Computed values

We ran optB88-vdW//rev-vdW-DF2 on the reaction Co(Me-amd)2* → Co(Me-amd)* + Me-amd* on Co(0001) (Me-amd: N,N'-dimethylacetamidinate) (remark: the same calculation in rev-vdW-DF2 missed its lab check) and found that its Ea from the adsorbed reactant is 0.94 eV and its transition-state level on the energy profile, with the gas-phase reactant as zero is -2.48 eV. When the surface reaction SiBr3CH3(a) → SiBr2CH3(a) + Br(a) on the Si termination of hexagonal MoSi2(10-11) is calculated with rev-vdW-DF2 (remark: this method missed its lab check; the surface itself rearranges), the Ea from the adsorbed reactant is 0.73 eV and the transition-state level on the energy profile, with the gas-phase reactant as zero is 0.17 eV. When cleavage of CH2CHC* into CHCHC* + H* on a D0₂₃ ZrAl3(110) slab terminated by Al is calculated with r²SCAN+rVV10//rev-vdW-DF2 (remark: the same calculation in rev-vdW-DF2 missed its lab check), the Ea from the adsorbed reactant is 1.38 eV. When CH3CH2I(ads) → C2H5(ads) + I(ads) on Ru(0001) at a F precoverage of 11.8 nm⁻² (1.02 nm² of surface per periodic cell) is calculated with rev-vdW-DF2 (remark: this method missed its lab check on clean surfaces' barriers; the barrier may be far too high, as the path may not begin at the reactant's lowest pose; only an estimate, as no saddle converged), the Ea from the adsorbed reactant is 1.97 eV, the transition-state level on the energy profile, with the gas-phase reactant as zero is 0.60 eV and the ΔEa,app (covered − clean), with gas-phase reference states is 1.92 eV. We ran optB88-vdW//rev-vdW-DF2 on Al(CH3)2Cl(ad) → Al(CH3)2(ad) + Cl(ad) on Al/Ir-terminated IrAl(110) precovered with CH2CHCH2 at 2.9 × 10¹⁴ cm⁻² (1.02 nm² of surface per periodic cell) (remark: the same calculation in rev-vdW-DF2 missed its lab check on clean surfaces' barriers; the layer rearranges into a higher form than its reference, and a lower one may exist) and found that its Ea from the adsorbed reactant is 1.23 eV and its transition-state level on the energy profile, with the gas-phase reactant as zero is -0.50 eV. When the elementary step *NH2 → *NH + *H over Sc/Si-terminated ScSi(010) (lattice parameters ordered c < a < b) is calculated with rev-vdW-DF2 (remark: this method missed its lab check), the Ea from the adsorbed reactant is 1.95 eV. We ran optB88-vdW//rev-vdW-DF2 on the reaction SiH3Cl* → SiH3* + Cl* on Co/Si-terminated CoSi(100) precovered with 3.4 CH2CHCH2 per nm² (1.17 nm² cell) (remark: the same calculation in rev-vdW-DF2 missed its lab check on clean surfaces' barriers; the layer rearranges into a higher form than its reference, and a lower one may exist; it may split as it lands) and found that its Ea from the adsorbed reactant is 0.69 eV. When the reaction TaHCp2(NH)* → TaCp2(NH)* + H* on N-terminated ε-TaN(10-11) is calculated with rev-vdW-DF2 (remark: this method missed its lab check), the Ea from the adsorbed reactant is 0.14 eV. We ran r²SCAN+rVV10//rev-vdW-DF2 on the dissociation of adsorbed SiCl3OCH(CH3)2 into adsorbed SiCl2OCH(CH3)2 and Cl on the Si/Ti-terminated Ti5Si3(0001) surface (remark: the same calculation in rev-vdW-DF2 missed its lab check; run without spin, with rev-vdW-DF2's change with spin added; the program warned about an electronic state; an earlier saddle may be higher; further bonds break past the saddle) and found that its Ea from the adsorbed reactant is 0.07 eV and its transition-state level on the energy profile, with the gas-phase reactant as zero is -2.47 eV. We ran rev-vdW-DF2 on the decomposition of surface-bound MoO2I2 to surface-bound MoOI2 and O on Mo(110) with 10.7 coadsorbed NH per nm² (1.12 nm² of surface per periodic cell) (remark: this method missed its lab check on clean surfaces' barriers; the layer rearranges into a higher form than its reference, and a lower one may exist; the saddle has no imaginary mode on a rigid slab) and found that its Ea from the adsorbed reactant is 0.34 eV. When the reaction Rh(C2H4)2(Cp)* → Rh(C2H4)2* + (Cp)* on Rh(111) precovered with 5.1 H per nm² (1.57 nm² of surface per periodic cell) is calculated with rev-vdW-DF2 (remark: this method missed its lab check on clean surfaces' barriers; the path may rise further; only an estimate, as no saddle converged), the Ea from the adsorbed reactant is 0.73 eV. When the reaction Ni(CH2CHCH2)2* → Ni(CH2CHCH2)* + CH2CHCH2* on Ni-terminated δ-Ni2Si(100) (axes b < a < c) precovered with 13.4 Si per nm² (1.05 nm² of surface per periodic cell) is calculated with rev-vdW-DF2 (remark: this method missed its lab check on clean surfaces' barriers; the surface itself rearranges), the Ea from the adsorbed reactant is 0.29 eV and the transition-state level on the energy profile, with the gas-phase reactant as zero is -2.64 eV. We ran optB88-vdW//rev-vdW-DF2 on the reaction cyclo[CH2CH2CH2CH2CH]* → cyclo[CH2CH2CH2CHCH]* + H* on Mo/N-terminated β-Mo2N(001) (remark: the same calculation in rev-vdW-DF2 missed its lab check) and found that its Ea from the adsorbed reactant is 0.49 eV. We ran rev-vdW-DF2 on the reaction Al(iPr-amd)(C2H5)* → Al(C2H5)* + iPr-amd* on Al/Cu-terminated θ-CuAl2(101) (iPr-amd: N,N'-diisopropylacetamidinate) (remark: this method missed its lab check; a much lower path may exist; DFT didn't follow the whole path) and found that its Ea from the adsorbed reactant is 1.21 eV. We ran RPBE//rev-vdW-DF2 on the reaction Al(dmap)Cl2* → AlCl2* + dmap* on Al-terminated Ni2Al3(10-11) (dmap: 1-dimethylamino-2-propoxide) (remark: DFT didn't follow the whole path) and found that its Ea from the adsorbed reactant is 1.04 eV and its transition-state level on the energy profile, with the gas-phase reactant as zero is 0.32 eV. We ran RPBE//rev-vdW-DF2 on AlCl₃(ads) → AlCl₂(ads) + Cl(ads) on Al₃Ti(110) (Al termination, Br precoverage 8.6 nm⁻²) (lateral cell area: 1.4 nm²) (remark: the surface itself rearranges; the layer has a lower arrangement that the search missed; the layer rearranges into a higher form than its reference, and a lower one may exist; may include a further rebuilding of the surface; only an estimate, as no saddle converged) and found that its Ea from the adsorbed reactant is 1.49 eV.